Simulation summary

We ran hybrid DFT (HSE06) on wurtzite ZnO with Na on 25% of the cation sites and Ga on 25% of the cation sites (stress-free, one quasi-random Zn24Na12Ga12O48 cell) (remark: the same calculation in r2SCAN+rVV10 missed its lab check) and found that its basal-plane high-frequency permittivity ε∞,11, 3 ∥ c is 3.34 and its high-frequency relative permittivity ε∞ along c is 3.38.

We ran hybrid DFT (HSE06) on O-vacancy defect near the interface of an amorphous HfO₂ film on amorphous InGaZn₄O₇ (1.8 Å into the amorphous HfO2 from interface 2, at a site bonded to 3 Hf) (remark: one site in one model; the defect moves or rebonds away from this site) and found that its net spin moment, q = +2 is 0.00 μB and its nearest Hf–Hf spacing across the vacancy for q = +2 is 3.36 Å.

When a freestanding (110) thin film (t = 0.68 nm) of MoSi₂ (I4/mmm) (3 atomic layers, with 5.6 N atoms/nm² adsorbed in an ordered layer on the top face, 300 K, current along [1-10]) is calculated with RPBE on rescaled r2SCAN geometries (remark: not checked against measurements), the conductance per unit width in the ballistic limit (Fermi energy shifted by -0.2 eV) is 3.97 G₀/nm, the conductance per unit width in the ballistic limit (Fermi energy shifted by -0.1 eV) is 3.66 G₀/nm, the conductance per unit width in the ballistic limit (Fermi energy shifted by +0.1 eV) is 2.90 G₀/nm and the conductance per unit width in the ballistic limit (Fermi energy shifted by +0.2 eV) is 2.56 G₀/nm.

We ran hybrid DFT (HSE06) on the Cᵢ-Al_{Si} associate in c-Si (charge 0, spin 1/2, about C2v symmetry, nucleus: Si with 3 Si at 2.33 to 2.34 Å and 1 Al at 2.35 Å, 3.51 Å from the atom with the most spin, mean of 2 alike) and found that its Voronoi spin population of the atom is 0.037 electrons, its s-projected spin magnetization within the atom's PAW sphere is 0.004 electrons and its p-orbital spin population in the atom's PAW sphere is 0.015 electrons.

We ran LAK + Boltzmann transport with a constant mean free path on LaRh (Cmcm) (r2SCAN structure, axes a < c < b) (remark: the same calculation in r2SCAN missed its lab check) and found that its low-field ordinary Hall constant at 295 K for a field applied along the a direction (positive if hole-like) is -6.28 ×10⁻¹⁰ m³/C, its ordinary Hall coefficient for B ∥ b and ωcτ ≪ 1 at 295 K (RH < 0 for electrons) is 15.2 ×10⁻¹⁰ m³/C, its low-field ordinary Hall coefficient RH at 295 K for B ∥ c is -23.9 ×10⁻¹⁰ m³/C and its directionally averaged low-field Hall coefficient R0 at T = 295 K is -4.98 ×10⁻¹⁰ m³/C.

We ran r2SCAN ΔSCF on r2SCAN+rVV10 geometries on a Si atom (in C4H11O2Si; bonded to 2 O and C, and to O of the surface) of the adsorbed product of the step O-Si(nPr)(OMe)2* + H2O → O-Si(nPr)(OH)(OMe)* + MeOH (earlier: Si(nPr)(OMe)3 binds at O-H and loses OMe as MeOH) on OH-terminated α-cristobalite SiO₂(101) bearing 4.9 single Si–OH groups per square nanometer (coverage 0.61 per nm²) (remark: its lab check passed, but had no case like this; the product may have lower forms) and found that its binding energy Eb of the silicon 2p3/2 level with respect to the vacuum level of the surface without adsorbates (calibrated to one measured line) is 107.78 eV, its Si 2p3/2 CLS relative to the substrate component is -0.86 eV, its initial-state term of ΔEB(Si 2p3/2) relative to the substrate line is -0.80 eV and its final-state relaxation term in BE(Si 2p3/2) − BE(substrate Si 2p3/2) is -0.06 eV.

When decomposition of surface-bound CF into carbon and F adatoms on Ir(111) is calculated with rev-vdW-DF2, the C–F distance in the transition state, breaking bond is 1.87 Å, the abs(ν_imag) at the TS, rigid slab is 224 cm⁻¹, the Bader charge on the adsorbate in the transition state (net) is -0.76 e and the zero-point energy contribution to the forward activation barrier is -0.05 eV.

When an O atom (bonded to 3 In and 1 Zn; 2.91 Å from the defect) at interstitial H (charge -1; as H on metal; nearest metals In at 1.8 Å, In at 2.1 Å, Zn at 2.3 Å, In at 3.2 Å and In at 3.3 Å) in In-Ga-Zn oxide (amorphous, 5:1:3 metal atomic ratio) is calculated with DFT (r2SCAN) (remark: not checked against measurements; a learned potential made the glass; usually not the lowest form at this charge; includes a lasting rearrangement of the glass; without the cell's charged background, about 0.2 eV higher per unit of positive charge; with the core hole its sign may differ), the O 1s binding energy shift without final-state effects, relative to the O average in the defect-free film is 0.17 eV and the defect-induced initial-state shift in the O 1s binding energy of the same atom is 0.06 eV.

When an O atom (bonded to 3 In and 1 Zn; to 3 In without the defect; 3.51 Å from the defect) at interstitial H (charge +1; as a hydroxyl; nearest metals Zn at 2.6 Å, In at 2.7 Å, In at 2.8 Å, Ga at 3.2 Å and Ga at 3.2 Å) in low-density amorphous structure of InGaZnO₄ at 5.53 grams per cubic centimetre is calculated with DFT (r2SCAN) (remark: such values missed their lab check; a learned potential made the glass; includes a lasting rearrangement of the glass), the ¹⁷O quadrupole coupling C_Q (eQV_zz/h) is 2.01 MHz and the ηQ is 0.49.

We ran transition-state theory on rev-vdW-DF2//r2SCAN+rVV10 on the reaction Hf(NEtMe)4 → Hf(NEtMe)3* + NEtMe* (Hf(NEtMe)4 = tetrakis(ethylmethylamido)hafnium) on bare copper(100) (1.01 nm² cell, gas at 10 Pa) (remark: this method missed its lab check on sticking probabilities; crowded by its periodic images) and found that its Arrhenius activation energy referenced to the adsorbed state at 250 °C is 0.52 eV, its log10 k_fwd (k_fwd in s⁻¹, adsorbed reactant) at 250 °C is 7.4, its log10 of the reverse rate constant in s⁻¹ at 250 °C is 3.9 and its log10 of the forward rate per site in s⁻¹ at 250 °C, ignoring the reverse reaction is 3.1.

When ZnEt2 adsorbed on hydroxylated monoclinic HfO2(-111), with 2.3 terminal OH and 2.3 bridging OH per nm² (coverage 0.76 per nm², intact) is calculated with RPA@PBEsol//r2SCAN+rVV10 (remark: not checked against measurements), the Ead (negative values indicate attraction to the surface) is -1.25 eV.

We ran RPBE//rev-vdW-DF2 on H-covered Ru(10-11) surface (atomic H adlayer) (0.93 nm² cell) and found that its mean formation energy per adsorbate at 1.1 per nm², against H₂(g) is -0.53 eV, its mean formation energy per adsorbate at 4.3 per nm², against H₂(g) is -0.52 eV, its mean formation energy per adsorbate at 7.6 per nm², against H₂(g) is -0.48 eV, its mean formation energy per adsorbate at 9.7 per nm², against H₂(g) is -0.47 eV, its mean formation energy per adsorbate at 11.9 per nm², against H₂(g) is -0.45 eV and its mean formation energy per adsorbate at 15.1 per nm², against H₂(g) is -0.42 eV.